Crystal; Symmetry; Functional; Formation energy [eV/atom]
TlThF5; Amm2; HSE; -3.50